[G0W0@ωB97X-D3(BJ)//ωB97X-D3(BJ)] gaseous SiCl3(acac), name: (acetylacetonato)trichlorosilane: vertical ionization energy from occupied level 1 (counted from the HOMO, degenerate levels as one) = 10.1 eV, vertical ionization energy from occupied level 2 (counted from the HOMO, degenerate levels as one) = 10.4 eV, vertical ionization energy from occupied level 3 (counted from the HOMO, degenerate levels as one) = 10.4 eV, vertical ionization energy from occupied level 4 (counted from the HOMO, degenerate levels as one) = 11.3 eV, vertical ionization energy from occupied level 5 (counted from the HOMO, degenerate levels as one) = 11.5 eV, vertical ionization energy from occupied level 6 (counted from the HOMO, degenerate levels as one) = 11.5 eV
[G0W0@ωB97X-D3(BJ)//ωB97X-D3(BJ)] gaseous SiF2(OMe), name: difluoro(methoxo)silicon (remark: not checked against measurements): vertical ionization energy from occupied level 1 (counted from the HOMO, degenerate levels as one) = 9.7 eV, vertical ionization energy from occupied level 2 (counted from the HOMO, degenerate levels as one) = 12.2 eV, vertical ionization energy from occupied level 3 (counted from the HOMO, degenerate levels as one) = 12.7 eV, vertical ionization energy from occupied level 4 (counted from the HOMO, degenerate levels as one) = 13.1 eV, vertical ionization energy from occupied level 5 (counted from the HOMO, degenerate levels as one) = 15.6 eV, vertical ionization energy from occupied level 6 (counted from the HOMO, degenerate levels as one) = 15.9 eV
[G0W0@ωB97X-D3(BJ)//ωB97X-D3(BJ)] gaseous (SiMeCl2)2, name: 1,1,2,2-tetrachloro-1,2-dimethyldisilane: vertical ionization energy from occupied level 1 (counted from the HOMO, degenerate levels as one) = 10.1 eV, vertical ionization energy from occupied level 2 (counted from the HOMO, degenerate levels as one) = 11.8 eV, vertical ionization energy from occupied level 3 (counted from the HOMO, degenerate levels as one) = 12.1 eV, vertical ionization energy from occupied level 4 (counted from the HOMO, degenerate levels as one) = 12.5 eV, vertical ionization energy from occupied level 5 (counted from the HOMO, degenerate levels as one) = 13.3 eV, vertical ionization energy from occupied level 6 (counted from the HOMO, degenerate levels as one) = 13.7 eV
[G0W0@ωB97X-D3(BJ)//ωB97X-D3(BJ)] gaseous thiophene: vertical ionization energy from occupied level 1 (counted from the HOMO, degenerate levels as one) = 9.0 eV, vertical ionization energy from occupied level 2 (counted from the HOMO, degenerate levels as one) = 9.4 eV, vertical ionization energy from occupied level 3 (counted from the HOMO, degenerate levels as one) = 12.2 eV, vertical ionization energy from occupied level 4 (counted from the HOMO, degenerate levels as one) = 13.2 eV, vertical ionization energy from occupied level 5 (counted from the HOMO, degenerate levels as one) = 13.5 eV, vertical ionization energy from occupied level 6 (counted from the HOMO, degenerate levels as one) = 13.7 eV
[G0W0@ωB97X-D3(BJ)//ωB97X-D3(BJ)] gaseous FeCp(SiH3)(CO), name: carbonyl(cyclopentadienyl)(silyl)iron (remark: not checked against measurements): vertical ionization energy from occupied level 1 (counted from the HOMO, degenerate levels as one) = 8.1 eV, vertical ionization energy from occupied level 2 (counted from the HOMO, degenerate levels as one) = 8.1 eV, vertical ionization energy from occupied level 3 (counted from the HOMO, degenerate levels as one) = 8.2 eV, vertical ionization energy from occupied level 4 (counted from the HOMO, degenerate levels as one) = 8.6 eV, vertical ionization energy from occupied level 5 (counted from the HOMO, degenerate levels as one) = 8.8 eV, vertical ionization energy from occupied level 6 (counted from the HOMO, degenerate levels as one) = 9.5 eV
[G0W0@ωB97X-D3(BJ)//ωB97X-D3(BJ)] gaseous ZnCl(NiPr2), name: chloro(diisopropylamido)zinc: vertical ionization energy from occupied level 1 (counted from the HOMO, degenerate levels as one) = 8.0 eV
[G0W0@ωB97X-D3(BJ)//ωB97X-D3(BJ)] gaseous Hf(NH2)2, name: diamidohafnium (remark: not checked against measurements; the spin-orbit correction may lower a closed shell slightly too much): vertical ionization energy from occupied level 1 (counted from the HOMO, degenerate levels as one) = 6.4 eV, vertical ionization energy from occupied level 2 (counted from the HOMO, degenerate levels as one) = 9.8 eV, vertical ionization energy from occupied level 3 (counted from the HOMO, degenerate levels as one) = 10.2 eV, vertical ionization energy from occupied level 4 (counted from the HOMO, degenerate levels as one) = 12.7 eV, vertical ionization energy from occupied level 5 (counted from the HOMO, degenerate levels as one) = 13.7 eV, vertical ionization energy from occupied level 6 (counted from the HOMO, degenerate levels as one) = 16.3 eV
[G0W0@ωB97X-D3(BJ)//ωB97X-D3(BJ)] gaseous InH(OiPr), name: hydrido(isopropoxo)indium (remark: not checked against measurements): vertical ionization energy from occupied level 1 (counted from the HOMO, degenerate levels as one) = 7.8 eV, vertical ionization energy from occupied level 2 (counted from the HOMO, degenerate levels as one) = 9.7 eV, vertical ionization energy from occupied level 3 (counted from the HOMO, degenerate levels as one) = 9.7 eV, vertical ionization energy from occupied level 4 (counted from the HOMO, degenerate levels as one) = 10.4 eV, vertical ionization energy from occupied level 5 (counted from the HOMO, degenerate levels as one) = 11.6 eV, vertical ionization energy from occupied level 6 (counted from the HOMO, degenerate levels as one) = 12.2 eV
[G0W0@ωB97X-D3(BJ)//ωB97X-D3(BJ)] gaseous HfMe(OMe), name: methoxo(methyl)hafnium (remark: not checked against measurements): vertical ionization energy from occupied level 1 (counted from the HOMO, degenerate levels as one) = 6.4 eV, vertical ionization energy from occupied level 2 (counted from the HOMO, degenerate levels as one) = 9.9 eV, vertical ionization energy from occupied level 3 (counted from the HOMO, degenerate levels as one) = 11.3 eV, vertical ionization energy from occupied level 4 (counted from the HOMO, degenerate levels as one) = 13.7 eV, vertical ionization energy from occupied level 5 (counted from the HOMO, degenerate levels as one) = 15.7 eV, vertical ionization energy from occupied level 6 (counted from the HOMO, degenerate levels as one) = 15.8 eV
[G0W0@ωB97X-D3(BJ)//ωB97X-D3(BJ)] gaseous PbOF2, name: difluorooxolead: vertical ionization energy from occupied level 1 (counted from the HOMO, degenerate levels as one) = 11.8 eV
[G0W0@ωB97X-D3(BJ)//ωB97X-D3(BJ)] gaseous InMe(NHMe), name: methyl(methylamido)indium (remark: not checked against measurements): vertical ionization energy from occupied level 1 (counted from the HOMO, degenerate levels as one) = 7.4 eV, vertical ionization energy from occupied level 2 (counted from the HOMO, degenerate levels as one) = 8.3 eV, vertical ionization energy from occupied level 3 (counted from the HOMO, degenerate levels as one) = 9.8 eV, vertical ionization energy from occupied level 4 (counted from the HOMO, degenerate levels as one) = 10.4 eV, vertical ionization energy from occupied level 5 (counted from the HOMO, degenerate levels as one) = 12.4 eV, vertical ionization energy from occupied level 6 (counted from the HOMO, degenerate levels as one) = 12.8 eV
[G0W0@ωB97X-D3(BJ)//ωB97X-D3(BJ)] gaseous Ge(CH2SiMe3)Cl3, name: trichloro(trimethylsilylmethyl)germane: vertical ionization energy from occupied level 1 (counted from the HOMO, degenerate levels as one) = 10.9 eV, vertical ionization energy from occupied level 2 (counted from the HOMO, degenerate levels as one) = 11.3 eV, vertical ionization energy from occupied level 3 (counted from the HOMO, degenerate levels as one) = 11.7 eV, vertical ionization energy from occupied level 4 (counted from the HOMO, degenerate levels as one) = 12.1 eV, vertical ionization energy from occupied level 5 (counted from the HOMO, degenerate levels as one) = 12.3 eV, vertical ionization energy from occupied level 6 (counted from the HOMO, degenerate levels as one) = 13.6 eV